Within DFT-r2SCAN, OsLaGe3 in I4mm is found to have a net magnetic moment μ of 0.00 μB/atom.
SnAlV4 in P3m1 was studied in DFT-r2SCAN, where its net magnetic moment μ equals 0.24 μB/atom.
Within DFT-r2SCAN, NiWB2 in Amm2 is found to have a net magnetic moment μ of 0.00 μB/atom.
Within r²SCAN+D4, Er4Sb3Te in Pmmm (remark: 4f moments left out) is found to have a net magnetic moment μ of 0.00 μB/atom.
MnMg3Te4 in P-3m1 was studied in DFT-r2SCAN, where its net magnetic moment μ equals 0.00 μB/atom.
MnNaRb2F6 in I4/mmm was studied in DFT-r2SCAN (remark: the magnetic order is undecided), where its net magnetic moment μ equals 0.40 μB/atom.
Sn2Sb2Te5 in P-3m1 was studied in DFT-HSE06, where its net magnetic moment μ equals 0.00 μB/atom.
MgSbF5 in P21/c was studied in r²SCAN+rVV10, where its net magnetic moment μ equals 0.00 μB/atom.
Within DFT-r2SCAN, TlCo2Tb2 in Cmmm (remark: 4f moments left out) is found to have a net magnetic moment μ of 0.00 μB/atom.
Ag2GeTe2Se in Cmc21 was studied in r²SCAN+rVV10, where its net magnetic moment μ equals 0.00 μB/atom.
SnNi in P63/mmc was studied in DFT-r2SCAN, where its net magnetic moment μ equals 0.00 μB/atom.
Tm-123 (Tm-123) was studied in DFT-PBEsol (remark: 4f moments left out), where its net magnetic moment μ equals 0.00 μB/atom.
Within DFT-r2SCAN, Pt2CsP2 in I4/mmm is found to have a net magnetic moment μ of 0.00 μB/atom.
hexagonal rhenium diboride was studied in rev-vdW-DF2, where its net magnetic moment μ equals 0.00 μB/atom.
Within DFT-r2SCAN, BiAg4Mg5 in P4/mmm is found to have a net magnetic moment μ of 0.00 μB/atom.
Within DFT-r2SCAN, MnP-type platinum monogermanide is found to have a net magnetic moment μ of 0.00 μB/atom.
Within r²SCAN+rVV10, Hg2AgBS4 in Pmn21 is found to have a net magnetic moment μ of 0.00 μB/atom.
NaCs2AsBr6 in Fm-3m was studied in r²SCAN+rVV10, where its net magnetic moment μ equals 0.00 μB/atom.
Zr2Sb3 in R-3 was studied in DFT-r2SCAN, where its net magnetic moment μ equals 0.00 μB/atom.
Within r²SCAN+rVV10, VSbO4 (vanadium antimonate) in I41/amd is found to have a net magnetic moment μ of 0.00 μB/atom.
Within DFT-r2SCAN, BaCd4Ge2 in Cmmm is found to have a net magnetic moment μ of 0.00 μB/atom.
Within HSE06+D3, stannite InZn2CuS4 is found to have a net magnetic moment μ of 0.00 μB/atom.
Ta6Cu11O26 in P-1 was studied in r²SCAN+U, where its net magnetic moment μ equals 0.00 μB/atom.
Within DFT-PBEsol, ErAu2In in Fm-3m (remark: 4f moments left out) is found to have a net magnetic moment μ of 0.00 μB/atom.
HgLi2O2 in I4/mmm was studied in DFT-HSE06, where its net magnetic moment μ equals 0.00 μB/atom.
NiBi2O6 in P312 was studied in r²SCAN+U, where its net magnetic moment μ equals 0.00 μB/atom.
Within DFT-r2SCAN, In5Au2Mg4 in P2/m is found to have a net magnetic moment μ of 0.00 μB/atom.
ScB3O6 in C2 was studied in r²SCANh, where its net magnetic moment μ equals 0.00 μB/atom.
ZnMg3Se4 in P-43m was studied in r²SCAN+rVV10, where its net magnetic moment μ equals 0.00 μB/atom.
Within DFT-HSE06, SnZrSe4 in Imm2 is found to have a net magnetic moment μ of 0.00 μB/atom.
Pd4Si in I4/m was studied in DFT-r2SCAN, where its net magnetic moment μ equals 0.00 μB/atom.
Within DFT-PBEsol, MoDyC2 in Pnma (remark: 4f moments left out) is found to have a net magnetic moment μ of 0.00 μB/atom.